compound & space group & case & theory & result \\
\hline
SrAg$_{2}$GeS$_{4}$ & Pmn2$_{1}$, No. 31 & (010)-oriented surface, 13.0 Å thick film & r2SCAN+rVV10 & VBM depth below vacuum 5.80 eV \\
NaCa$_{3}$Bi$_{2}$H & Immm, No. 71 & (100)-oriented surface, 9.2 Å thick film & HSE06 hybrid DFT & electron affinity 2.48 eV \\